Calculated properties

According to vdW-DF3-opt2, a neutral interstitial fluorine atom in PbMgSe<sub>2</sub> (P-1, no. 2) (32-atom cell) has a calculated widest gap near the Fermi level of 0.999 eV and a calculated gap between filled and empty levels of 0.000 eV.
According to r2SCAN+D3(BJ)-ATM, a (010)-oriented surface of Mo<sub>2</sub>W<sub>3</sub>Nb<sub>3</sub> (Immm, no. 71) (9.0 Å film) has a density of states within about 0.2 eV of the Fermi level of 0.655 states/eV per atom.